Computed values

- Cd4MnTe5 (space group I-4): r2SCAN elastic shear modulus 14 GPa, Young modulus 37 GPa
- BaGe4O9 (space group P321): r2SCAN+rVV10 elastic shear modulus 49 GPa, Young modulus 127 GPa
- orthorhombic SrGe₂: r2SCAN+rVV10 elastic shear modulus 24 GPa, Young modulus 60 GPa
- Rb8Li8Mg7VO16 (space group P1): r2SCAN elastic shear modulus 24 GPa, Young modulus 62 GPa
- molybdenum arsenide MoAs₂ (space group C2/m, #12): r2SCAN elastic shear modulus 95 GPa, Young modulus 236 GPa
- NdPd3Si2 (space group Imma): r2SCAN elastic shear modulus 57 GPa, Young modulus 152 GPa
- orthorhombic MgGeN₂ (space group Pna2₁, #33): r2SCAN elastic shear modulus 92 GPa, Young modulus 232 GPa
- V5O12 (space group P21/c): r2SCAN+U elastic shear modulus 34 GPa, Young modulus 83 GPa